First-principles data

- ZrNi2B2 (I4/mmm): GGA-PBEsol electrical resistivity at 300 K 14.1 μΩ cm
- ZnO (F-43m), +3.38% shear strain between [001] and [110]: r2SCAN+D3(BJ) total energy per atom referenced to zero strain 3.268 meV per atom, shear stress σ$_{s}$ 2.239 GPa
- K$_{2}$SSbScTe$_{3}$ (Pm, No. 6), +2.4% uniaxial strain along [001], other dimensions held: optB88-vdW calculated band-gap energy 1.45 eV
- Cd$_{2}$Hg$_{2}$ZnSe$_{5}$ (cadmium mercury zinc selenide) (R3m, No. 160), +2.4% biaxial strain in the (10-10) plane: r2SCAN0 total energy per atom referenced to zero strain 7.983 meV per atom, ⟨σ$_{∥}$⟩ (tension positive) 1.960 GPa
- intermetallic MgPt$_{6}$Cu (Fm$\bar{3}$m, No. 225): WC ΔH$_{f}$ -0.33 eV/atom
- ZrTaTi$_{2}$Si$_{4}$ (zirconium tantalum titanium silicide) (Pm, No. 6): GGA-PBEsol ΔH$_{f}$ -0.79 eV/atom
- BiSbAlS4Br (Cm): rVV10 (remark: without LO-TO splitting) maximum zone-center phonon frequency (no LO-TO splitting) 336 1/cm
- ScZnPO (R-3m): LDA calculated band-gap energy 0.37 eV
- InSnBi (Cm): SOGGA11 calculated band-gap energy 0.00 eV
- Ge$_{2}$S$_{3}$Se (Pm, No. 6), +1% biaxial strain in the (100) plane: LDA calculated band-gap energy 0.00 eV
- GeLu$_{3}$Se$_{2}$ (Immm, No. 71): r²SCAN DOS within ~0.2 eV of E$_{F}$ 0.248 states/eV per atom, G$_{VRH}$ 55.57 GPa, Hill-averaged Young's modulus 135.7 GPa, ν$_{H}$ 0.221, v$_{L}$ (polycrystal) 4.114 km s⁻¹, transverse sound velocity v$_{t}$ of the polycrystalline aggregate 2.463 km s⁻¹
- intermetallic TiCrNiAl (F$\bar{4}$3m, No. 216), -2.4% uniaxial strain along [001]: WC DOS within ~0.2 eV of E$_{F}$ 1.673 states/eV per atom, mean Fermi velocity ⟨v$_{F}$⟩ 1.301 10⁵ m/s, degree of spin polarisation around E$_{F}$ -62.65 %, maximum site-projected spin moment 1.402 μ_B
- C$_{3}$Si$_{2}$Zr (Imm2, No. 44): GGA-PBEsol compression modulus 186 GPa
- NbO (Pm-3m), +2% biaxial strain in the (110) plane: r2SCAN+D3(BJ) DOS within ~0.2 eV of E$_{F}$ 0.351 states/eV per atom, total energy per atom referenced to zero strain 14.91 meV per atom, ⟨σ$_{∥}$⟩ (tension positive) 9.440 GPa
- intermetallic BaSc$_{2}$Zn$_{2}$ (Cmmm, No. 65): HSE ΔH$_{f}$ -0.07 eV/atom
- MoNbS$_{3}$Se (P3m1, No. 156), -0.75% uniaxial strain along [11-20]: HSE06+D3(BJ) calculated band-gap energy 0.00 eV
- Zr$_{3}$Te$_{2}$ (zirconium telluride) (I4/mmm, No. 139): r2SCAN+D3(BJ) DOS within ~0.4 eV of E$_{F}$ 0.554 states/eV per atom
- AsGa$_{4}$NP$_{2}$ (R3m, No. 160): SevenNet-l3i5 (machine-learned potential) volume per atom 19.1 Å^3/atom
- NaLiO2 (P-6m2): r2SCAN+D3(BJ)-ATM static dielectric constant 19.6
- TiIrSi (titanium iridium silicide) (P$\bar{6}$2m, No. 189): SCAN+rVV10 ΔH$_{f}$ -1.11 eV/atom
- Hf$_{3}$TiRh$_{4}$Sb$_{4}$ (hafnium titanium rhodium antimonide) (P$\bar{4}$3m, No. 215): PET-OMat-S (machine-learned potential) v$_{L}$ (polycrystal) 4.593 km s⁻¹, transverse sound velocity v$_{t}$ of the polycrystalline aggregate 2.429 km s⁻¹, Debye temperature Θ$_{D}$ from the average sound velocity 295.6 K
- Pd$_{2}$B (palladium boride) (Pnnm, No. 58), -1% uniaxial strain along [001]: r²SCAN DOS within ~0.2 eV of E$_{F}$ 0.255 states/eV per atom, total energy per atom referenced to zero strain 0.633 meV per atom, σ$_{uniaxial}$ (tensile > 0) -1.639 GPa
- CNb$_{2}$Si (P6$_{3}$/mmc, No. 194): PET-OMAD-S (machine-learned potential) volume per atom 13.7 Å^3/atom
- Hf$_{3}$ZrN$_{4}$ (hafnium zirconium nitride) (Pmmm, No. 47): r2SCAN+rVV10 volume per atom 11.6 Å^3/atom
- MgYCuP$_{2}$ (magnesium yttrium copper phosphide) (Cm, No. 8): MACE-MPA-0 (machine-learned potential) volume per atom 19.2 Å^3/atom
- SnMo$_{3}$Se$_{8}$ (tin molybdenum selenide) (R$\bar{3}$, No. 148): MACE-MPA-0 (machine-learned potential) ΔH$_{f}$ -0.25 eV/atom
- V$_{3}$Te$_{4}$ (vanadium telluride) (P6$_{3}$/m, No. 176): HSE ΔH$_{f}$ -0.42 eV/atom
- intermetallic ZnAu$_{2}$Al (P4/mmm, No. 123), on the lattice of MgAu2Al: HISS+SOC DOS within ~0.2 eV of E$_{F}$ 0.186 states/eV per atom, mean Fermi velocity ⟨v$_{F}$⟩ 13.78 10⁵ m/s
- As4SOSe4 (Cm): rSCAN (remark: doubtful: it includes the strain energy of another functional's geometry) ΔH$_{f}$ -0.23 eV/atom
- LaCuAuGe$_{2}$ (lanthanum copper gold germanide) (F222, No. 22): HSE volume per atom 19.6 Å^3/atom
- Sr$_{6}$SnO$_{8}$ (strontium tin oxide) (Fm$\bar{3}$m, No. 225): MACE-MPA-0 (machine-learned potential) G$_{VRH}$ 51.18 GPa, Hill-averaged Young's modulus 127.3 GPa, single-crystal elastic constant C11 155.3 GPa, single-crystal elastic constant C12 46.63 GPa, single-crystal elastic constant C44 49.18 GPa, ν$_{H}$ 0.244
- Pb$_{3}$SeSn$_{2}$Te$_{4}$ (R$\bar{3}$m, No. 166), +1.6% biaxial strain in the (11-20) plane, other dimensions held: HSE lowest ω$_{opt}$(Γ) (< 0 if imaginary) -44.44 1/cm